Computed values

At the r²SCAN level, Al5P2As2Sb (space group R3m) (at 1.5 GPa) shows a dilatation ΔV/V of -1.902 %.
According to r²SCAN, GaAsS₄ (space group #82) (external pressure of 1.5 GPa) has a dilatation ΔV/V of -6.104 %.
According to HSE, LiO (space group P42/mnm) (at 20 GPa) has a dilatation ΔV/V of -25.88 %.
At the r²SCAN level, Cd₄Zn₂Se₅Te (space group #156) (external pressure of 0.5 GPa) shows a dilatation ΔV/V of -0.936 %.